Computed values

We ran r2SCAN+rVV10 on the MoSe<sub>2</sub>-MoSe<sub>2</sub>-WSe<sub>2</sub> van der Waals stack with stacking sequence AbA-BaB-AbA from the bottom up (stacking listed bottom to top, anions in uppercase, layers strained to a common in-plane lattice constant) (remark: not checked against measurements) and found that its electron transfer upward from layer 1 to layer 2 is -0.10 ×10¹² cm⁻² and its electron transfer upward from layer 2 to layer 3 is -0.96 ×10¹² cm⁻². We ran TASK on r2SCAN+rVV10 geometries on a shorted MIM capacitor with a wurtzite Al<sub>0.67</sub>Sc<sub>0.33</sub>N(0001) dielectric and Al(111) electrodes (8 cation planes thick, ordered alloy with zigzag chains of the rarer cation, fcc Al strained to fit the film, abrupt single-domain model, with 1/3 N added for each outermost cation at its top interface, polarized away from the top interface) (remark: not checked against measurements; an electrode reconstructed; an electrode reconstructed in the reference capacitor) and found that its shift of the top interface's electron barrier from the stoichiometric interface's is -0.09 eV. When CaF2 (space group Fm-3m) (fluorite-type structure) is calculated with DFT (r2SCAN), the Bader charge of F (on the site beside 4 Ca and 6 F) is -0.84 e and the Bader charge of Ca (on the site beside 8 F) is 1.69 e. When an O atom (bonded to 1 In, 1 Ga and 2 Zn; 3.32 Å from the defect) at an O vacancy (charge 0; the missing O was bonded to 1 In and 3 Zn; nearest metals Zn at 1.7 Å, Zn at 1.9 Å, In at 2.0 Å, Zn at 2.5 Å and Ga at 3.5 Å) in amorphous InGaZnO<sub>4</sub> is calculated with HSE06 on r2SCAN geometries (remark: such values missed their lab check; a learned potential made the glass; it may ionize in a larger cell), the quadrupole coupling C_Q of ¹⁷O is -2.39 MHz.